Calculated properties

crystal & space group & method & theoretical VBM–CBM gap [eV] & measured \\
\hline
cadmium iron tin oxide CdFeSnO$_4$ & Imma, #74 & HSE06 hybrid DFT & 0.29 & - \\
TiPd$_{12}$Ag$_3$ intermetallic & P4/mmm, #123 & r2SCAN meta-GGA & 0.00 & - \\
lithium iodate (LiIO$_3$) & P4$_2$/n, #86 & HSE06 hybrid DFT & 5.20 & LiIO3 (P63): band gap 4.37 eV (298 K) \\
Tl2MnGeF6 & Fm-3m & HSE06 hybrid DFT & 3.44 & - \\